Simulation summary

rev-vdW-DF2 gives a neutral vacant Mo site (next to 2 Ta and 6 W) in TaW5Mo6 in Immm (24-atom cell, from the pure elements) (remark: doubtful: it includes the strain energy of another functional's geometry) a formation energy of 3.53 eV.